Calculated properties

compound & space group & theory & cell volume per atom [Å³ per atom] \\
\hline
AsK$_2$Tl & Pbcm & r²SCAN+rVV10 & 32.2 \\
Np2Rh2In & P4/mbm & DFT (r2SCAN) & 21.4 \\
I$_2$Pb$_3$Te$_2$ & C2/m & r²SCAN+rVV10 & 38.7 \\
Rb$_4$S$_6$SiSn & Cm & r²SCAN+rVV10 & 30.7 \\
C17H20Br2O & P21 & r²SCAN+rVV10 & 9.7 \\
Ge$_4$N$_3$Sc$_{10}$ & I4/mmm & DFT (r2SCAN) & 17.2 \\
Cu$_3$LiS$_2$ & Ibam & DFT (r2SCAN) & 17.8 \\
La$_6$Si$_2$Zn & Immm & DFT (r2SCAN) & 30.4 \\
Cu$_2$InSe$_3$ & Cc & DFT (r2SCAN) & 23.0 \\
GaHfPt$_4$Zn$_2$ & P4/mmm & DFT (r2SCAN) & 15.4 \\
B$_4$CrV & Immm & DFT (r2SCAN) & 7.9 \\
AgAu$_2$CuSc$_4$ & R$\bar{3}$m & DFT (r2SCAN) & 18.9 \\